{"formula": "silicon", "case": "N-As pair (N_i–As_Si), charge state 0, Cs symmetry", "xc": "PBEsol at r2SCAN's lattice", "average distance between the defect N and its 2 neighbouring Si atoms in a supercell of 64 lattice sites sampled at a single k-point [Å]": 1.730}
{"formula": "α-quartz silica", "case": "C-B pair (C_O–B_Si), charge -1, spin 1, about C1 symmetry, nucleus: Si with 3 O at 1.63 to 1.64 Å and 1 C at 1.78 Å, 1.78 Å from the atom with the most spin", "xc": "DD-PBE0 on HSE06 geometries", "remark": "the isotropic part lacks core polarization", "isotropic ²⁹Si hyperfine parameter A_iso [MHz]": 32.7, "²⁹Si anisotropic hyperfine parameter b (with A∥ = a + 2b) [MHz]": 2.84}
{"formula": "amorphous InGaZnO4", "case": "Zn atom (with a share of the trapped electrons; neighbours O at 1.94, 2.00 and 2.20 Å; nearest metal In at 2.67 Å; 1.86 Å from the defect) at an O vacancy (charge 0; the missing O was bonded to 2 In, 1 Ga and 1 Zn; nearest metals In at 1.8 Å, Zn at 1.9 Å, Ga at 2.2 Å, In at 2.7 Å and Zn at 3.2 Å)", "xc": "LAK on r2SCAN geometries", "remark": "such values missed their lab check; a learned potential made the glass", "C_Q (e²qQ/h) of ⁶⁷Zn [MHz]": 19.6, "EFG asymmetry parameter η": 0.77}
{"formula": "[1-100] symmetric tilt grain boundary with boundary plane (11-24) in hcp Os", "xc": "r2SCAN + Landauer transport", "remark": "this method missed its lab check; may not be converged", "area-normalized resistance [fΩ m²]": 1.19, "average probability of electron reflection [%]": 63.7, "area-normalized Landauer conductance [×10¹⁵ S/m²]": 0.5348}
{"formula": "vacant O site near the boundary between non-crystalline HfO2 and non-crystalline SiO2", "case": "layer: amorphous SiO2, distance from interface 1: 3.1 Å, bonded atoms: 2 Si", "xc": "r2SCAN meta-GGA", "remark": "one site in one model; a metastable level in HSE06; the same calculation in HSE06 missed its lab check", "thermodynamic transition level ε(+2/+1) relative to the valence band maximum of amorphous HfO2 [eV]": 2.34, "thermodynamic transition level ε(+1/0) relative to the valence band maximum of amorphous HfO2 [eV]": 1.47}
{"formula": "gas-phase reaction GeF4(OMe2) → GeF4 + Me2O", "xc": "a collision-limit estimate on CCSD(T)//PBE0-D3(BJ)", "remark": "not checked against measurements", "upper-limit estimate of log10(k_∞ / s⁻¹) at T = 200 °C": 12.7}
{"formula": "the gas-phase dissociative ionization e⁻ + SiMe(SH) → SiMe⁺ + SH + 2 e⁻", "xc": "ωB97M-V//ωB97X-D3(BJ)", "remark": "not checked against measurements", "thermochemical threshold at 0 K [eV]": 10.64}
{"formula": "BH2 adsorbed on the Rh(111) surface", "xc": "rev-vdW-DF2", "remark": "this method missed its lab check", "formation energy (reference species: BH3(g), H2(g)) [eV]": -2.29}